formula & symmetry & system & method & calculated smallest valence-to-conduction band gap at the same k-point [eV] \\
\hline
HfPb₂OS₃ & Immm, no. 71 & at the lattice parameters of Ba₂HfOS₃ & LAK & 1.736 \\